cubic TiFeNiAl [F-43m], (001) in-plane biaxial strain of +1.5% by GGA-PBEsol => density of states within about 0.2 eV of the Fermi level 0.795 states/eV per atom, mean Fermi velocity 2.752 10⁵ m/s, largest spin moment on one atom 0.083 μB, energy relative to the unstrained cell 2.955 meV/atom, mean in-plane stress, positive in tension 2.874 GPa
rhombohedral SrCu2Cd [R-3m] by LDA => density of states within about 0.2 eV of the Fermi level 0.426 states/eV per atom, mean Fermi velocity 7.689 10⁵ m/s
rock salt ScN, ε_[111] = +4.5%, uniaxial by WC => density of states within about 0.2 eV of the Fermi level 0.030 states/eV per atom, energy relative to the unstrained cell 28.10 meV/atom, uniaxial stress, positive in tension 18.18 GPa
Y2Cu3Zn [R-3m] by HSE => density of states within about 0.2 eV of the Fermi level 0.530 states/eV per atom